Calculated properties

reaction [Bi(OH)2(H2O)4]⁺ ⇌ [Bi(OH)3] + 3 H2O + H⁺ in aqueous solution
functional: LC-ωPBE-D3(BJ)/SMD//B3LYP-D4 with no outer waters and a literature proton hydration energy
remark: the same calculation in ωB97M-V/SMD missed its lab check; the method's mean absolute error on like measurements is 4.1 log units
pKa value at 25 °C: -0.7

Pd2Be in I4/mmm, tetragonal
functional: RPBE + Boltzmann transport
remark: the same calculation in r2SCAN missed its lab check
ρa(295 K), phonon-limited: 3.27 micro-ohm cm
ρc(295 K), phonon-limited: 5.36 micro-ohm cm
orientationally averaged phonon-limited resistivity at 295 K: 3.76 micro-ohm cm

wurtzite Al0.67Sc0.33N(0001) film sandwiched between two Pt(111) electrodes under short-circuit boundary conditions, 8 cation planes thick, ordered alloy with zigzag chains of the rarer cation, fcc Pt strained to fit the film, abrupt single-domain model, with Al in place of all the outermost cations at its top interface, polarized toward the top interface
functional: PBEsol on r2SCAN+rVV10 geometries
remark: not checked against measurements
Δ(E_CBM − EF) at the top interface relative to the stoichiometric termination: -0.30 eV

a (001) superlattice of perovskite SrTiO3 and BaZrO3, 1 and 1 cation planes in turn, stress-free, space group Pc, pseudocubic axes a ≤ b
functional: PBEsol on r2SCAN+rVV10 geometries
remark: not checked against measurements
mean O Born charge Z* parallel to a: -2.83 e
average Born effective charge of O along the b axis: -2.83 e
Born effective charge along c averaged over all O ions: -3.01 e

clean (001) surface of monoclinic HfO2, ordered monolayer of the thiol C11H24S (R-SH → RS* + H*, R = undecyl, H* on a surface anion), packing density 2.53 molecules/nm², 2 per supercell
functional: rev-vdW-DF2
remark: this kind of calculation missed its lab check; includes a rearrangement of the surface
monolayer thickness (top atom of the uncoated surface to top atom of the molecules, excluding H): 7.7 angstrom

CuAu-I Ga0.5Al0.5As, Cr_Al, alloy with ordered site occupancies
functional: HSE06
remark: a charge may not be stable; this method missed its lab check
lowest charge state that is stable: -2 e

interfacial Hf at coincident Cu(111)/Ru(0001), interfacial solute density of one atom per 0.72 nm², 13:12 surface cells in coincidence at 16.1°, ruthenium layer strained by -2.7% and -2.7%
functional: PBEsol
remark: the same calculation in r2SCAN missed its lab check; an idealized interface, with no sites tried inside the Ru; the conductor would break within itself first
free-surface minus interface segregation energy per solute atom (Rice-Wang, negative = embrittling), with the solute on the Ru fracture surface: 0.30 eV

gas-phase dissociation SeH(NHMe)⁺ → SeH + NHMe⁺ (rearranged)
functional: ωB97M-V//ωB97X-D3(BJ)
remark: not checked against measurements
D(0 K): 0.09 eV

Pd5ZnP in P4/mmm, tetragonal, geometry optimized at the r²SCAN level
functional: LAK + Boltzmann transport with a constant mean free path
remark: the same calculation in r2SCAN missed its lab check
normal Hall coefficient at 295 K (low field along a, negative for n-type conduction): 3.50 ×10⁻¹⁰ m³/C
normal Hall coefficient at 295 K in a weak magnetic field parallel to c (negative for n-type conduction): -0.100 ×10⁻¹⁰ m³/C
low-field ordinary Hall constant at 295 K, averaged over field directions (positive if hole-like): 2.30 ×10⁻¹⁰ m³/C

amorphous indium-zinc oxide (1:3 In:Zn), In atom (bonded to 5 O; to 6 O without the defect; 2.57 Å from the defect) at an O vacancy (charge +2; the missing O was bonded to 4 In; nearest metals In at 2.2 Å, In at 2.5 Å, In at 2.6 Å, In at 2.6 Å and Zn at 2.9 Å)
functional: r²SCAN
remark: not checked against measurements; a learned potential made the glass; without the cell's charged background, about 0.2 eV higher per unit of positive charge; with the core hole its sign may differ
In 1s BE shift (initial state only) vs. mean In BE of the defect-free film: -0.04 eV
In 1s binding energy shift in the initial-state approximation, relative to the same atom without the defect: 0.35 eV

Al_4 on β-Mo2N-structured tetragonal W2N(001), bare surface, most stable isomer lying flat on the surface
functional: PBEsol
remark: the surface is metastable, as it has a lower form
shortest intracluster Al–Al distance: 2.93 angstrom
nearest-neighbor distance to a surface N atom: 1.94 angstrom
Bader charge transfer from the cluster to the support (positive when the cluster loses electrons): 3.05 e
Hirshfeld net spin population N↑ − N↓ of the cluster: 0.0 Bohr magnetons
E_adh, frozen free-cluster reference (positive = bound): 13.00 eV

the 180° domain wall on (110) in tetragonal PbTiO3, at -1% biaxial strain across the polar axis
functional: LDA on r2SCAN+rVV10 geometries
remark: not checked against measurements
σDW: 227.6 mJ/m²